Compound	System	Method	Remark	Result
product complex of the gas-phase ligand exchange Ni(dmap)2 + SiH(CH3)3 → NiH(dmap) + Si(CH3)3(OCH(CH2N(CH3)2)(CH3))	singlet; dmap: 1-dimethylamino-2-propoxide	ωB97X-D3(BJ)	-	d(Ni–N) for the bond broken by the reaction 1.97 Å; bond order (Mayer) of the Ni–N bond broken on going from reactants to products 0.42; d(Si–H) for the bond broken by the reaction 4.03 Å; bond order (Mayer) of the Si–H bond broken on going from reactants to products 0.00; r_Ni–H (bond formed during the reaction) 1.49 Å; Ni–H Mayer BO (bond made in the reaction) 1.00
product complex of the gas-phase ligand exchange Ni(Me-amd)2 + AlH3 → NiH(Me-amd) + AlH2(Me-amd)	singlet; Me-amd: N,N'-dimethylacetamidinate	ωB97X-D3(BJ)	spin-contaminated	d(Ni–N) for the bond broken by the reaction 1.88 Å; bond order (Mayer) of the Ni–N bond broken on going from reactants to products 0.59; d(Al–H) for the bond broken by the reaction 3.92 Å; bond order (Mayer) of the Al–H bond broken on going from reactants to products 0.00; r_Ni–H (bond formed during the reaction) 1.46 Å; Ni–H Mayer BO (bond made in the reaction) 1.00